Calculations on a primary knock-on fluorine atom in aluminum fluoride (AlF3) (α-AlF3 structure, struck atom bonded to 2 Al, 176-atom cell, T = 0 K, recoil about 3° off [11-20] and 39° off the nearest bond vector, passing 0.2 Å from the F atom 4.8 Å ahead, one 22.6 eV recoil run) with HSE06 on r²SCAN geometries (remark: not checked against measurements) yield a potential energy over the perfect crystal's (at the trajectory's highest frame) of 18.13 eV. Calculations on a primary knock-on tungsten atom in tungsten selenide (WSe2) (2H, bonded to 6 Se, 150-atom periodic cell, 0 K, lattice optimised with r2SCAN+rVV10, four-index PKA direction [0.69 0.31 -1 -0.51], 31° from the closest bond, path 1.3 Å from the Se atom lying 2.2 Å ahead, E_R = 27.1 eV (single run)) with DFT-r2SCAN (remark: not checked against measurements) yield a potential energy over the perfect crystal's (at the trajectory's highest frame) of 19.91 eV. Calculations on a recoiling P atom in GaP in F-43m (bonded to 4 Ga, 144-atom cell at 0 K, kicked along [1 0.08 0.09], 55° from pointing at a bonded neighbour, on a line that passes 1.4 Å from the Ga atom 4.3 Å ahead, one trajectory after a recoil of 15.7 eV) with r²SCAN molecular dynamics yield a potential energy over the perfect crystal's (at 39.7 fs) of 11.39 eV, a potential energy over the perfect crystal's (at 57.13 fs) of 11.14 eV, a potential energy over the perfect crystal's (at 89.73 fs) of 12.25 eV, a potential energy over the perfect crystal's (at 131.38 fs) of 11.99 eV, a potential energy over the perfect crystal's (at 196.56 fs) of 11.26 eV and a potential energy over the perfect crystal's (at 289.37 fs) of 10.95 eV. With r²SCAN molecular dynamics, we obtain for a recoiling Hf atom in HfO2 (monoclinic baddeleyite structure, axes a < b < c, β = 99°, bonded to 7 O, 192-atom cell at 0 K, kicked about 3° off the line of one of its bonds, away from that neighbour, 16° from pointing at a bonded neighbour, 68° from the c axis, on a line that passes 0.6 Å from the O atom 2.1 Å ahead, one trajectory after a recoil of 61.6 eV) a potential energy over the perfect crystal's (at 1041.82 fs) of 17.72 eV and a potential energy over the perfect crystal's (at 1563.05 fs) of 12.51 eV.